Computed values

Within LDA, PbTi3 [P6_3/mmc] is found to have an atomic volume of 17.3 Å³/atom.
Within r²SCAN+D4, Be2MgSeS2 [Cc] (uniaxial [001] strain of -1.2%) is found to have an atomic volume of 17.6 Å³/atom.